{"compound": "alpha-Ti(0001) slab", "system": "film thickness 13.7 Å", "method": "GGA-PBEsol", "surface energy [J/m²]": 2.17, "expt.": "Ti (P63/mmc): mean surface energy 1.7 J/m²"}
{"compound": "Na3N", "space_group": "P6/mmm", "system": "O substituting for N, 25% O", "method": "r²SCAN", "density of states within about 0.4 eV of the Fermi level [states/eV per atom]": 0.118}
{"compound": "C14 Be2Fe", "space_group": "P63/mmc", "system": "(10-10) surface, 10.8 Å film", "method": "GGA-PBEsol", "surface energy [J/m²]": 3.24}
{"compound": "CdZn3O4", "space_group": "P3m1", "system": "(11-20) surface, 6.7 Å film", "method": "LDA", "remark": "doubtful: it includes the strain energy of another functional's geometry", "surface energy [J/m²]": 0.96}
{"compound": "ZnGeO3 ilmenite(11-20) slab", "system": "film thickness 10.1 Å", "method": "GGA-PBE", "theoretical smallest direct gap [eV]": 1.694}
{"compound": "WNbSSe3", "space_group": "P3m1", "method": "r²SCAN", "density of states within about 0.4 eV of the Fermi level [states/eV per atom]": 0.395}
{"compound": "ZrSnSe2Te2", "space_group": "Pm", "method": "GGA-PBEsol", "density of states within about 0.2 eV of the Fermi level [states/eV per atom]": 0.292}
{"compound": "vacancy-ordered double perovskite Cs2PtBr6", "space_group": "Fm-3m", "method": "PET-OMAD-S (machine-learned potential)", "energy of formation [eV per atom]": -1.20}
{"compound": "SnSb", "space_group": "I-4m2", "system": "(100) surface, 8.9 Å film", "method": "GGA-PBEsol", "surface energy [J/m²]": 0.39}
{"compound": "Ruddlesden–Popper Cs2CdCl4", "space_group": "I4/mmm", "system": "(100) surface, 10.8 Å film", "method": "GGA-PBE", "surface energy [J/m²]": 0.13}
{"compound": "Bi2Sb2As3Br3", "space_group": "Cm", "method": "PBE+D3(BJ)", "lattice constant a [Å]": 15.18, "lattice constant b [Å]": 4.053, "lattice constant c [Å]": 9.179, "density [g/cm³]": 6.621, "mean distance to the nearest neighbour [Å]": 2.751, "β of the conventional cell [°]": 90.68}
{"compound": "GaInZn3O6", "space_group": "R3m", "system": "indium-site tin, 1-in-4 replacement", "method": "GGA-PBEsol", "lattice constant a [Å]": 3.298, "lattice constant c [Å]": 41.37, "mean distance from the doped site to its 6 nearest neighbours [Å]": 2.121, "change in volume per atom [%]": 0.532}